Relaxed structures from a DFT study of the fcc Al(111) / 7 atomic planes of N-terminated rock-salt TaN(111) / fcc Al(111) junction

They can include metastable forms and reference structures, such as a clean host or a free molecule. Learned potentials proposed many of the starting structures, and made any amorphous part.

The stack (Al160N52Ta39), relaxed in r2SCAN under constraints:
251
Lattice="11.2688 0 0 -5.6344 9.7591 0 0 0 43" pbc="T T F"
Al 0 2.277 5.533
Al 2.817 2.277 5.533
Al 5.634 2.277 5.533
Al 8.452 2.277 5.533
Al -1.409 4.717 5.533
Al 1.409 4.717 5.533
Al 4.226 4.717 5.533
Al 7.043 4.717 5.533
Al -2.817 7.157 5.533
Al 0 7.157 5.533
Al 2.817 7.157 5.533
Al 5.634 7.157 5.533
Al -4.226 9.596 5.533
Al -1.409 9.596 5.533
Al 1.409 9.596 5.533
Al 4.226 9.596 5.533
Al 1.409 1.464 7.843
Al 4.226 1.464 7.843
Al 7.043 1.464 7.843
Al 9.86 1.464 7.843
Al 0 3.904 7.843
Al 2.817 3.904 7.843
Al 5.634 3.904 7.843
Al 8.452 3.904 7.843
Al -1.409 6.343 7.843
Al 1.409 6.343 7.843
Al 4.226 6.343 7.843
Al 7.043 6.343 7.843
Al -2.817 8.783 7.843
Al 0 8.783 7.843
Al 2.817 8.783 7.843
Al 5.634 8.783 7.843
Al -0.002 0.691 10.138
Al 5.646 5.501 10.145
Al -4.225 7.996 10.075
Al -1.408 7.993 10.095
Al 1.464 8.009 10.102
Al 4.244 7.992 10.122
Al 2.84 0.694 10.152
Al 5.664 0.686 10.162
Al 8.45 0.693 10.198
Al -1.411 3.101 10.229
Al 1.433 3.066 10.212
Al 4.238 3.064 10.189
Al -2.806 5.497 10.161
Al 0.008 5.493 10.151
Al 2.822 5.5 10.162
Al 7.048 3.097 10.252
Al 0.076 7.212 12.236
Al -2.883 7.15 12.341
Al 5.671 7.188 12.324
Al 2.882 7.166 12.361
Al -1.378 9.609 12.417
Al -4.196 9.664 12.393
Al 4.183 4.631 12.487
Al 4.261 9.657 12.476
Al 0.025 2.293 12.621
Al 1.419 4.679 12.552
Al 1.404 9.671 12.571
Al 5.61 2.295 12.741
Al 8.462 2.32 12.696
Al -1.397 4.72 12.655
Al 7.017 4.732 12.652
Al 2.735 2.257 13.329
Al -1.333 7.027 14.417
Al 4.778 6.19 14.585
Al 1.402 6.595 14.552
Al 2.924 8.634 14.672
Al 5.853 8.634 14.672
Al -2.861 9.343 14.7
Al 2.779 4.346 15.337
Al 0.547 2.563 15.533
Al 7.015 1.245 15.59
Al 8.893 3.345 15.598
Al 6.045 3.94 15.569
Al -3.603 6.284 15.598
Al 4.153 1.841 15.652
Al 9.874 0.751 15.8
Al -0.311 5.052 15.75
Al -0.422 9.032 15.778
Ta 3.29 6.682 16.853
N 2.869 4.789 17.318
N 3.812 1.872 17.533
N 0.745 2.582 17.455
N 8.978 3.361 17.549
N 5.934 4.137 17.489
N -0.129 5.58 17.542
N -3.254 6.424 17.48
N 5.056 7.155 17.549
N -0.918 8.648 17.547
N 6.87 1.151 17.569
N 1.992 7.945 17.585
N 9.845 0.366 17.661
N -4.033 9.379 17.661
Ta 2.052 1.407 18.439
Ta 7.252 2.954 18.486
Ta -2.657 8.062 18.484
Ta 5.505 8.766 18.538
Ta 1.298 4.353 18.589
Ta 0.269 7.232 18.619
Ta 2.445 9.56 18.611
Ta 4.157 3.664 18.7
Ta 6.333 5.852 18.705
Ta 5.127 0.663 18.8
Ta -1.006 2.161 18.805
Ta -1.897 5.158 18.752
N 0.827 9.035 19.849
N 3.409 0.064 19.891
N 0.366 0.896 19.859
N 8.472 1.61 19.932
N 5.548 2.58 19.924
N 2.3 3.001 19.856
N -0.393 3.828 19.924
N 7.503 4.537 19.912
N 4.6 5.448 19.855
N 1.563 6.134 19.933
N -1.392 7.102 19.902
N 6.745 7.729 19.912
N 3.833 8.557 20.036
Ta 3.732 1.949 20.989
Ta 8.961 3.487 21.01
Ta 2.896 4.833 20.968
Ta -0.281 5.609 20.998
Ta -3.119 6.403 20.952
Ta 6.714 1.154 21.054
Ta -3.971 9.554 21.09
Ta 9.962 0.478 21.276
Ta 5.827 4.321 21.322
Ta 5.006 7.045 21.255
Ta 2.004 7.999 21.296
Ta -0.777 8.76 21.26
Ta 0.705 2.514 21.356
N 3.232 6.595 22.329
N -2.664 8.155 22.332
N 5.641 8.893 22.334
N 8.119 0.039 22.371
N -1.2 2.254 22.437
N 7.223 2.962 22.389
N 4.194 3.609 22.414
N 1.081 4.463 22.37
N -1.943 5.189 22.389
N 6.552 5.977 22.422
N 0.212 7.212 22.403
N 5.021 0.789 22.456
N 2.19 1.339 22.464
Ta 0.263 0.961 23.61
Ta 2.482 3.187 23.57
Ta 4.652 5.523 23.573
Ta 0.795 9.06 23.566
Ta -0.512 3.755 23.708
Ta 1.627 6.248 23.689
Ta 6.659 7.62 23.695
Ta 3.36 0.179 23.834
Ta 8.623 1.573 23.849
Ta 5.565 2.34 23.789
Ta 7.625 4.683 23.835
Ta -1.403 6.926 23.832
N 6.834 1.19 24.673
N 8.936 3.442 24.658
N 2.852 4.903 24.711
N -0.165 5.597 24.749
N -3.137 6.437 24.655
N -1.004 8.667 24.667
N 9.892 0.437 24.8
N 3.797 1.933 24.83
N 0.796 2.658 24.825
N 5.88 4.189 24.778
N 5.07 7.18 24.778
N -3.964 9.388 24.757
N 1.907 7.829 24.935
Ta 3.749 8.435 25.464
Al 2.698 4.764 26.625
Al 0.958 2.485 26.741
Al 5.61 4.523 26.677
Al -0.185 5.254 26.684
Al -3.569 9.451 26.664
Al 3.8 2.107 26.774
Al 1.378 7.485 26.868
Al 8.306 4.761 27.535
Al -1.799 7.326 27.495
Al -0.379 9.642 27.519
Al 6.719 2.252 27.559
Al 9.622 2.431 27.602
Al 6.74 7.003 27.568
Al 5.222 9.619 27.618
Al 4.039 6.892 27.699
Al 2.534 9.734 27.697
Al 3.91 3.934 29.449
Al 2.5 1.491 29.472
Al 1.081 3.909 29.454
Al -0.278 6.324 29.696
Al -0.283 1.515 29.841
Al 5.283 1.49 29.818
Al 6.701 3.923 29.798
Al 2.479 6.311 29.802
Al -3.093 6.352 29.831
Al -4.494 8.82 29.782
Al -1.712 8.811 29.813
Al 1.11 8.754 29.817
Al 8.143 1.512 29.917
Al -1.706 3.942 29.87
Al 5.376 6.322 29.91
Al 3.926 8.777 29.907
Al 2.527 3.109 31.972
Al 1.155 0.683 32.106
Al 3.927 0.686 32.117
Al 6.743 0.664 32.134
Al 9.588 0.673 32.147
Al -0.25 3.12 32.127
Al 5.323 3.118 32.111
Al 1.118 5.52 32.109
Al 3.918 5.513 32.115
Al -1.67 5.563 32.137
Al -3.092 7.987 32.141
Al -0.288 7.983 32.121
Al 2.528 7.97 32.138
Al 5.364 7.982 32.136
Al 8.166 3.123 32.15
Al 6.774 5.536 32.164
Al 1.138 2.297 34.439
Al 3.955 2.297 34.439
Al 6.772 2.297 34.439
Al 9.59 2.297 34.439
Al -0.271 4.737 34.439
Al 2.547 4.737 34.439
Al 5.364 4.737 34.439
Al 8.181 4.737 34.439
Al -1.679 7.177 34.439
Al 1.138 7.177 34.439
Al 3.955 7.177 34.439
Al 6.773 7.177 34.439
Al -3.088 9.617 34.439
Al -0.271 9.617 34.439
Al 2.547 9.617 34.439
Al 5.364 9.617 34.439
Al -0.271 1.484 36.75
Al 2.547 1.484 36.75
Al 5.364 1.484 36.75
Al 8.181 1.484 36.75
Al -1.679 3.924 36.75
Al 1.138 3.924 36.75
Al 3.955 3.924 36.75
Al 6.772 3.924 36.75
Al -3.088 6.364 36.75
Al -0.271 6.364 36.75
Al 2.547 6.364 36.75
Al 5.364 6.364 36.75
Al -4.496 8.803 36.75
Al -1.679 8.803 36.75
Al 1.138 8.803 36.75
Al 3.955 8.803 36.75

The stack (Al160N52Ta39), relaxed in r2SCAN under constraints:
251
Lattice="11.2688 0 0 -5.6344 9.7591 0 0 0 43" pbc="T T F"
Al 1.315 0.651 5.155
Al 4.132 0.651 5.155
Al 6.949 0.651 5.155
Al 9.766 0.651 5.155
Al -0.094 3.09 5.155
Al 2.723 3.09 5.155
Al 5.54 3.09 5.155
Al 8.358 3.09 5.155
Al -1.503 5.53 5.155
Al 1.315 5.53 5.155
Al 4.132 5.53 5.155
Al 6.949 5.53 5.155
Al -2.911 7.97 5.155
Al -0.094 7.97 5.155
Al 2.723 7.97 5.155
Al 5.541 7.97 5.155
Al 1.315 2.277 7.466
Al 4.132 2.277 7.466
Al 6.949 2.277 7.466
Al 9.766 2.277 7.466
Al -0.094 4.717 7.466
Al 2.723 4.717 7.466
Al 5.541 4.717 7.466
Al 8.358 4.717 7.466
Al -1.503 7.157 7.466
Al 1.315 7.157 7.466
Al 4.132 7.157 7.466
Al 6.949 7.157 7.466
Al -2.911 9.596 7.466
Al -0.094 9.596 7.466
Al 2.723 9.596 7.466
Al 5.541 9.596 7.466
Al -0.078 1.468 9.8
Al 2.734 1.458 9.79
Al 5.542 1.463 9.786
Al 8.383 1.472 9.767
Al -1.484 3.914 9.775
Al 1.328 3.917 9.792
Al 4.13 3.906 9.788
Al 6.953 3.915 9.775
Al -0.077 6.344 9.786
Al 2.728 6.343 9.816
Al 5.544 6.345 9.786
Al -2.9 6.355 9.801
Al -4.303 8.785 9.795
Al -1.493 8.786 9.797
Al 1.33 8.781 9.776
Al 4.141 8.789 9.788
Al 4.145 0.65 12.134
Al 1.33 0.653 12.15
Al 6.996 0.673 12.061
Al 9.794 0.666 12.123
Al -0.069 3.107 12.12
Al 2.737 3.073 12.113
Al 5.548 3.089 12.101
Al 8.374 3.116 12.072
Al -1.481 5.539 12.122
Al 4.147 5.52 12.137
Al 6.972 5.538 12.112
Al -2.875 7.991 12.15
Al -0.056 7.962 12.097
Al 2.74 7.957 12.143
Al 5.553 7.979 12.097
Al 1.338 5.534 12.175
Al 9.743 2.374 14.349
Al 0.061 9.606 14.306
Al 6.97 2.339 14.408
Al 2.72 4.611 14.448
Al 6.934 7.18 14.373
Al 2.803 9.654 14.449
Al 4.15 2.189 14.485
Al 1.27 2.252 14.519
Al 5.519 4.681 14.483
Al 8.344 4.787 14.476
Al 4.165 7.126 14.46
Al -1.402 7.179 14.465
Al 5.529 9.622 14.48
Al -0.088 4.748 14.576
Al 1.395 7.152 14.598
Al -2.874 9.559 14.552
Ta 10.05 1.433 16.932
Ta 3.018 6.003 16.892
Ta -3.102 7.452 16.868
Ta -0.871 9.744 16.863
N 7.777 5.668 17.512
N 1.72 7.303 17.495
N -1.293 7.958 17.488
N 6.506 0.485 17.58
N 8.679 2.694 17.578
N 2.596 4.187 17.558
N -0.48 4.941 17.626
N 4.743 6.502 17.624
N -4.357 8.755 17.634
N 3.894 9.459 17.62
N 3.447 1.239 17.66
N 0.473 1.956 17.69
N 5.627 3.486 17.683
Ta -2.217 4.465 18.412
Ta 3.924 3.059 18.465
Ta 1.759 0.648 18.556
Ta 6.895 2.16 18.641
Ta 2.202 8.965 18.555
Ta 0.039 6.668 18.746
Ta 0.798 3.822 18.752
Ta 5.977 5.322 18.775
Ta 5.162 8.147 18.773
N 7.465 4.017 19.806
N 1.483 5.534 19.762
N 8.134 0.99 19.947
N 5.2 1.833 19.914
N 6.592 6.977 19.861
N 0.473 8.436 19.875
N 0.043 0.184 20.006
N 2.154 2.42 19.973
N -0.87 3.284 20.019
N 4.341 4.616 19.99
N -1.705 6.222 19.965
N 3.403 7.865 19.98
N -2.69 9.33 20.081
Ta -1.355 8.159 20.951
Ta 6.319 0.373 21.089
Ta 2.478 4.282 21.095
Ta -0.304 5.057 21.074
Ta 4.736 6.631 21.148
Ta 1.743 7.08 21.129
Ta 3.653 1.293 21.238
Ta 8.596 2.816 21.192
Ta 5.806 3.514 21.218
Ta 7.647 5.721 21.189
Ta -4.408 8.537 21.166
Ta 3.838 9.659 21.225
Ta 0.393 1.827 21.314
N -2.134 4.544 22.319
N -2.933 7.472 22.292
N 5.14 8.311 22.33
N 2.071 9.035 22.317
N 1.76 0.593 22.369
N 6.957 2.099 22.365
N 3.929 3.101 22.368
N 0.854 3.767 22.403
N 6.02 5.303 22.373
N 2.974 5.888 22.412
N 0.018 6.769 22.375
N 9.818 1.56 22.502
N -0.941 9.612 22.478
Ta 5.206 1.736 23.526
Ta -0.038 0.201 23.564
Ta 4.53 4.691 23.609
Ta -0.757 3.13 23.703
Ta 0.419 8.525 23.738
Ta -1.8 6.169 23.767
Ta -2.705 9.278 23.802
Ta 8.272 0.979 23.895
Ta 1.418 5.381 23.887
N -0.427 4.998 24.59
N -1.346 7.926 24.595
N 6.521 0.437 24.663
N 5.644 3.439 24.707
N 1.667 7.202 24.739
N 3.508 1.18 24.762
N 0.432 1.968 24.779
N 8.69 2.724 24.799
N 2.632 4.22 24.802
N 7.837 5.714 24.835
N 4.748 6.44 24.825
N -4.337 8.753 24.762
N 3.853 9.459 24.79
Ta 2.194 2.41 25.481
Ta 7.343 3.915 25.522
Ta 6.483 7.031 25.514
Ta 3.395 7.717 25.501
Al 4.086 1.048 27.769
Al 1.314 1.067 27.93
Al 6.933 1.083 27.911
Al 0.006 3.511 27.929
Al 5.567 3.468 27.855
Al 1.355 6.013 27.942
Al 4.182 5.965 27.907
Al -2.935 8.311 27.896
Al -0.129 8.405 27.945
Al 5.515 8.384 27.853
Al 9.787 1.057 28.008
Al 8.478 3.454 28.019
Al 2.782 3.578 27.962
Al 7.036 5.835 27.971
Al -1.402 5.92 27.978
Al 2.688 8.455 28.05
Al 2.76 0.253 30.228
Al 4.167 2.668 30.234
Al 5.586 5.11 30.248
Al -4.291 7.562 30.241
Al 4.182 7.571 30.238
Al -0.05 0.238 30.296
Al 5.567 0.244 30.275
Al 8.39 0.26 30.324
Al -1.446 2.684 30.324
Al 1.36 2.687 30.251
Al 6.977 2.684 30.251
Al -2.854 5.114 30.294
Al -0.04 5.123 30.305
Al 2.758 5.144 30.297
Al -1.472 7.566 30.29
Al 1.345 7.571 30.301
Al -0.032 1.874 32.614
Al 2.779 1.876 32.582
Al 5.591 1.885 32.6
Al 8.4 1.889 32.618
Al -1.453 4.317 32.62
Al 1.375 4.309 32.611
Al 4.188 4.314 32.602
Al 6.998 4.317 32.594
Al -2.87 6.757 32.606
Al -0.043 6.761 32.619
Al 2.78 6.769 32.607
Al 5.591 6.755 32.586
Al -4.265 9.19 32.597
Al -1.459 9.199 32.602
Al 1.362 9.202 32.62
Al 4.184 9.191 32.613
Al 1.377 1.067 34.928
Al 4.194 1.067 34.928
Al 7.012 1.067 34.928
Al 9.829 1.067 34.928
Al -0.031 3.507 34.928
Al 2.786 3.507 34.928
Al 5.603 3.507 34.928
Al 8.42 3.507 34.928
Al -1.44 5.947 34.928
Al 1.377 5.947 34.928
Al 4.194 5.947 34.928
Al 7.012 5.947 34.928
Al -2.849 8.386 34.928
Al -0.031 8.386 34.928
Al 2.786 8.386 34.928
Al 5.603 8.386 34.928
Al -0.031 0.254 37.239
Al 2.786 0.254 37.239
Al 5.603 0.254 37.239
Al 8.42 0.254 37.239
Al -1.44 2.694 37.239
Al 1.377 2.694 37.239
Al 4.194 2.694 37.239
Al 7.012 2.694 37.239
Al -2.849 5.133 37.239
Al -0.031 5.133 37.239
Al 2.786 5.133 37.239
Al 5.603 5.133 37.239
Al -4.257 7.573 37.239
Al -1.44 7.573 37.239
Al 1.377 7.573 37.239
Al 4.194 7.573 37.239

The stack (Al160N52Ta39), relaxed in r2SCAN under constraints:
251
Lattice="11.2688 0 0 -5.6344 9.7591 0 0 0 43" pbc="T T F"
Al 0.188 1.301 5.127
Al 3.005 1.301 5.127
Al 5.822 1.301 5.127
Al 8.639 1.301 5.127
Al -1.221 3.741 5.127
Al 1.596 3.741 5.127
Al 4.414 3.741 5.127
Al 7.231 3.741 5.127
Al -2.629 6.181 5.127
Al 0.188 6.181 5.127
Al 3.005 6.181 5.127
Al 5.822 6.181 5.127
Al -4.038 8.621 5.127
Al -1.221 8.621 5.127
Al 1.596 8.621 5.127
Al 4.414 8.621 5.127
Al 1.596 0.488 7.438
Al 4.414 0.488 7.438
Al 7.231 0.488 7.438
Al 10.048 0.488 7.438
Al 0.188 2.928 7.438
Al 3.005 2.928 7.438
Al 5.822 2.928 7.438
Al 8.639 2.928 7.438
Al -1.221 5.367 7.438
Al 1.596 5.367 7.438
Al 4.414 5.367 7.438
Al 7.231 5.367 7.438
Al -2.629 7.807 7.438
Al 0.188 7.807 7.438
Al 3.005 7.807 7.438
Al 5.822 7.807 7.438
Al 10.043 2.112 9.741
Al -2.628 4.567 9.741
Al 5.818 9.427 9.742
Al 1.616 2.121 9.757
Al 4.425 2.117 9.759
Al 7.238 2.118 9.773
Al 0.195 4.566 9.754
Al 3.01 4.561 9.762
Al 5.826 4.559 9.771
Al -1.22 7.006 9.763
Al 1.596 6.991 9.752
Al 4.419 6.985 9.779
Al 7.219 6.992 9.757
Al -2.611 9.442 9.761
Al 0.193 9.438 9.764
Al 3.01 9.432 9.75
Al 0.2 1.298 12.061
Al 3.029 1.319 12.111
Al 5.822 1.308 12.112
Al 8.664 1.305 12.113
Al -1.219 3.721 12.051
Al 7.257 3.746 12.096
Al 1.575 3.753 12.068
Al 4.401 3.762 12.105
Al -2.627 6.203 12.062
Al 0.174 6.193 12.085
Al 2.986 6.186 12.115
Al 5.842 6.186 12.126
Al -4.019 8.642 12.076
Al -1.191 8.646 12.104
Al 1.592 8.622 12.064
Al 4.426 8.607 12.108
Al -1.327 5.316 14.329
Al 7.343 0.438 14.369
Al 10.149 0.372 14.385
Al 1.651 0.583 14.418
Al 0.12 2.886 14.411
Al 2.936 3.035 14.38
Al 5.88 2.962 14.375
Al 1.407 5.365 14.404
Al 4.381 5.369 14.406
Al 7.225 5.356 14.427
Al 3.009 7.736 14.45
Al 0.174 7.845 14.444
Al 5.941 7.795 14.412
Al -2.592 7.926 14.375
Al 4.485 0.64 14.512
Al 8.661 2.844 14.484
Ta 6.583 1.469 16.841
Ta 5.767 4.505 16.788
Ta 2.649 5.225 16.847
Ta -3.548 6.779 16.809
Ta 3.401 2.14 16.927
Ta -0.306 5.864 16.861
Ta 4.727 7.647 16.891
Ta -1.212 9.001 16.899
Ta 9.672 0.967 17.012
N -1.695 7.149 17.396
N 5.189 2.742 17.516
N 4.418 5.797 17.511
N 3.012 0.394 17.64
N 8.246 2.159 17.595
N 1.394 6.502 17.627
N 3.474 8.95 17.606
N 0.536 9.477 17.587
N 2.172 3.49 17.657
N 7.416 5.045 17.703
N 6.501 8.066 17.657
N 0.105 1.351 17.803
N -0.841 4.249 17.759
Ta 0.497 3.212 18.801
Ta -4.472 9.714 18.843
Ta 1.874 8.189 18.938
Ta 8.642 3.932 18.971
N 7.813 0.156 20.073
N 1.692 1.764 20.148
N -1.255 2.582 20.056
N -2.115 5.476 20.146
N 3.117 7.014 20.084
N 0.176 7.765 20.109
N -3.157 8.686 20.126
N 5.345 9.305 20.134
N 4.747 1.071 20.178
N 7.107 3.323 20.169
N 0.901 4.531 20.198
N 3.898 4.045 20.317
N 6.084 6.211 20.405
Ta 0.293 9.652 21.025
Ta 5.252 2.879 21.059
Ta 3.636 8.838 21.201
Ta 8.346 1.842 21.285
Ta 2.306 3.45 21.342
Ta 4.318 5.867 21.316
Ta -1.499 7.079 21.285
Ta 6.662 7.806 21.291
Ta 2.937 0.447 21.374
Ta -0.062 1.366 21.415
Ta 1.451 6.693 21.437
Ta -0.897 4.227 21.456
Ta 7.362 4.951 21.643
N 8.733 3.643 22.342
N 5.671 4.384 22.33
N -3.265 6.772 22.286
N -1.241 9.13 22.307
N 6.541 1.355 22.406
N 3.596 2.171 22.382
N 1.826 8.317 22.431
N 0.546 3.071 22.548
N 2.559 5.19 22.497
N -0.312 5.99 22.515
N 4.884 7.594 22.458
N -4.374 9.727 22.461
N 9.594 0.779 22.647
Ta 7.886 0.104 23.67
Ta 0.903 4.788 23.668
Ta 5.253 9.21 23.657
Ta 4.752 0.993 23.809
N 0.46 9.549 24.748
N 3.16 0.414 24.876
N 5.265 2.681 24.86
N 6.516 7.974 24.909
N 3.5 8.749 24.852
N 8.25 1.888 25.014
N 2.148 3.467 25.022
N -0.747 4.142 25.004
N 7.43 4.952 24.965
N 1.291 6.511 24.967
N 0.114 1.093 25.051
N 4.32 5.779 25.113
N -1.679 7.249 25.05
Ta -1.244 2.365 25.633
Ta 3.92 3.917 25.649
Ta 0.084 7.89 25.646
Ta 1.843 1.668 25.702
Ta 6.966 3.152 25.728
Ta -2.034 5.409 25.699
Ta 3.01 7.121 25.717
Ta 6.139 6.25 25.75
Ta -3.078 8.467 25.75
Al 3.959 2.352 28.04
Al 5.449 4.68 28.083
Al 8.206 4.704 28.149
Al -0.243 4.839 28.088
Al 2.61 4.869 28.135
Al -1.558 7.273 28.099
Al 1.312 7.273 28.124
Al 2.671 9.625 28.092
Al -0.202 9.658 28.084
Al 2.564 0.028 28.173
Al 4.2 7.264 28.22
Al 6.963 7.281 28.16
Al 5.429 9.731 28.198
Al 6.828 2.234 28.323
Al 9.61 2.328 28.31
Al 1.091 2.443 28.251
Al 4.035 3.985 30.426
Al -3.001 6.436 30.441
Al -0.18 6.433 30.442
Al -1.589 8.871 30.446
Al 1.232 8.862 30.441
Al 5.41 1.543 30.52
Al -0.196 1.55 30.525
Al 2.623 1.575 30.474
Al -1.605 4.008 30.467
Al 1.222 4.01 30.515
Al 6.839 3.997 30.486
Al 2.648 6.434 30.468
Al 5.46 6.41 30.495
Al -4.421 8.873 30.495
Al 4.03 8.867 30.519
Al 8.256 1.526 30.558
Al 1.232 0.733 32.82
Al 4.028 0.735 32.831
Al 6.846 0.735 32.834
Al 9.679 0.739 32.848
Al -0.185 3.188 32.831
Al 2.637 3.186 32.805
Al 5.435 3.187 32.81
Al 8.266 3.194 32.824
Al -1.589 5.629 32.8
Al 1.231 5.634 32.823
Al 4.044 5.615 32.805
Al 6.871 5.622 32.817
Al 5.458 8.047 32.824
Al -2.995 8.051 32.808
Al -0.185 8.06 32.791
Al 2.62 8.06 32.812
Al 1.234 2.368 35.14
Al 4.051 2.368 35.14
Al 6.868 2.368 35.14
Al 9.685 2.368 35.14
Al -0.175 4.808 35.14
Al 2.642 4.808 35.14
Al 5.459 4.808 35.14
Al 8.277 4.808 35.14
Al -1.584 7.248 35.14
Al 1.234 7.248 35.14
Al 4.051 7.248 35.14
Al 6.868 7.248 35.14
Al -2.992 9.688 35.14
Al -0.175 9.688 35.14
Al 2.642 9.688 35.14
Al 5.459 9.688 35.14
Al -0.175 1.555 37.45
Al 2.642 1.555 37.45
Al 5.459 1.555 37.45
Al 8.277 1.555 37.45
Al -1.584 3.995 37.45
Al 1.234 3.995 37.45
Al 4.051 3.995 37.45
Al 6.868 3.995 37.45
Al -2.992 6.435 37.45
Al -0.175 6.435 37.45
Al 2.642 6.435 37.45
Al 5.459 6.435 37.45
Al -4.401 8.874 37.45
Al -1.584 8.874 37.45
Al 1.234 8.874 37.45
Al 4.051 8.874 37.45
